compound; space group; case; theory; remark; surface energy [J/m²]
La2Rh; R-3m; (11-20) surface, 8.5 Å film; r2SCAN+SOC; doubtful: it includes the strain energy of another functional's geometry; 0.94
Sn4CdSe5; I4/m, tetragonal; (100) face, 9.3 Å film; WC; doubtful: it includes the strain energy of another functional's geometry; 0.44
In3Co2; P-3m1, trigonal; (0001) face, 10.5 Å film; PET-OMat-S (machine-learned potential); -; 0.94
Ga4V2Zr; I4/mmm, tetragonal; (101) face, 12.0 Å film; DFT-LDA; doubtful: it includes the strain energy of another functional's geometry; 1.86
PdFr2Br6; Fm-3m, cubic; (111) face, 6.2 Å film; PET-MAD-S 1.6+D3(BJ) (machine-learned potential); -; 0.21
Ta3WMo8; Immm; (001) surface, 4.8 Å film; PET-OMat-S (machine-learned potential); doubtful: the cell isn't fully relaxed; 3.34
Rh2Ca2Sb; C2/c, monoclinic; (100) face, 14.4 Å film; r2SCAN meta-GGA; -; 1.19
D023 Ag3Mg; -; (100) face, 8.1 Å film; HSE06 hybrid DFT; doubtful: it includes the strain energy of another functional's geometry; 0.94
Cs2GeBr6; Fm-3m; (111) surface, 12.3 Å film; PET-OMAD-S+D3(BJ) (machine-learned potential); -; 0.22
Ga2Nb3C; P4132, cubic; (001) face, 5.3 Å film; SOGGA; doubtful: it includes the strain energy of another functional's geometry; 2.80
Al5AuRu4; P4/mmm, tetragonal; (101) face, 8.9 Å film; MACE-MPA-0 (machine-learned potential); -; 2.36
Al3V2; P4/m, tetragonal; (110) face, 8.5 Å film; DFT (PBEsol); -; 2.33
PtCaBa; P4/nmm, tetragonal; (100) face, 11.8 Å film; r2SCAN meta-GGA; -; 0.45
La2Ir2Ni; Immm; (100) surface, 6.4 Å film; HSE06 hybrid DFT; doubtful: it includes the strain energy of another functional's geometry; 1.31
Ga3NiCo2; P4/mmm, tetragonal; (110) face, 5.9 Å film; DFT (PBEsol); -; 1.70
Co2PrB2; I4/mmm, tetragonal; (101) face, 9.9 Å film; PET-OMat-S (machine-learned potential); -; 2.07
Hg2Zn2S3Se; Cm; (010) surface, 4.0 Å film; r2SCAN meta-GGA; -; 0.25
TiCsO6I; P312, trigonal; (11-20) face, 5.2 Å film; DFT (PBEsol); -; 0.51
AgLaSrSe3; P21/m, monoclinic; (100) face, 7.6 Å film; r2SCAN+SOC; doubtful: it includes the strain energy of another functional's geometry; 0.74
ThPd2Ge2; I4/mmm; (100) surface, 4.3 Å film; MS-PBEl; doubtful: it includes the strain energy of another functional's geometry; 1.36
TiTaMo3; Fmm2; (010) surface, 6.8 Å film; N12; doubtful: it includes the strain energy of another functional's geometry; 2.82
Ga4ZrSc; Imm2, orthorhombic; (010) face, 13.1 Å film; rev-vdW-DF2; doubtful: it includes the strain energy of another functional's geometry; 1.69
HgK2Te2; C2/m, monoclinic; (001) face, 8.4 Å film; DFT (PBEsol); -; 0.08
CoIr; P-6m2, hexagonal; (11-20) face, 6.6 Å film; DFT (PBEsol); -; 3.16
PtTa8; Fmmm, orthorhombic; (001) face, 20.5 Å film; r2SCAN+SOC; -; 2.96
MgCs2Br4; I4/mmm, tetragonal; (100) face, 5.4 Å film; HSE06 hybrid DFT; -; 0.11
Zr4PdAg; P4/mmm; (101) surface, 12.6 Å film; mBEEF; doubtful: it includes the strain energy of another functional's geometry; 1.82
OsCrTlO6; P312, trigonal; (11-20) face, 7.6 Å film; r2SCAN meta-GGA; doubtful: it includes the strain energy of another functional's geometry; 0.09
NiCo4; Immm, orthorhombic; (001) face, 12.2 Å film; MEAM (force field); -; 1.91
Fe2NiAs; I-4; (100) surface, 9.1 Å film; DFT (PBEsol); -; 1.76
Au2Nb; Cmcm, orthorhombic; (001) face, 9.6 Å film; DFT-LDA; doubtful: it includes the strain energy of another functional's geometry; 1.53
Ru5V4Sc; P4/mmm, tetragonal; (110) face, 6.4 Å film; DFT (PBEsol); -; 2.50